1. GdCuAs2 in P4/nmm, (100) surface, 7.9 Å film: r2SCAN (remark: doubtful: it includes the strain energy of another functional's geometry) surface energy σ 1.11 J m-2
2. monoclinic ZrTiO4 in P21/m, (010) surface plane, film 7.7 angstroms in thickness: r2SCAN EA 3.47 eV
3. WMo3Te4SSe3 in Pm: rev-vdW-DF2 electron effective mass m* 0.86 m_0
4. monoclinic ZnSnO3 in C2/m, (100) surface plane, film 12.6 angstroms in thickness: PBE surface energy σ 0.60 J m-2
5. tetragonal Hf3ZrN4 in P4/mmm, neutral N-site vacancy (V_N) (next to 5 Hf and 1 Zr), periodic cell with 32 atoms: PBEsol density of states N(E) averaged over approximately EF ± 0.4 eV 0.313 states/eV per atom
6. monoclinic PbSnBr4 in C2/m, sheet, 1-layer: WC EA 4.28 eV
7. rhombohedral InCu3O2 in R-3m, (0001) surface plane, film 13.0 angstroms in thickness: PBE+D3 EA 4.07 eV
8. wurtzite AlN in P63mc, (10-10) surface, 8.1 Å film: PBE valence band maximum below the vacuum level 5.63 eV [expt.: AlN (P63mc): ionisation energy 9.5 eV (air-exposed epitaxial film, unchanged after sputter and anneal, synchrotron ARUPS)]